DFT results

low-density amorphous InGaZnO<sub>4</sub> (4.75 g/cm³), O atom (bonded to 2 In and 2 Ga; 3.70 Å from the defect) at interstitial H (charge -1; as H on metal; nearest metals Ga at 1.5 Å, In at 3.0 Å, Ga at 3.2 Å, Ga at 3.4 Å and Ga at 3.5 Å) / HSE06 on r²SCAN geometries (remark: such values missed their lab check; a learned potential made the glass; usually not the lowest form at this charge; the sign means little, as η is near 1) / nuclear quadrupole coupling constant C_Q of ¹⁷O: 2.20 MHz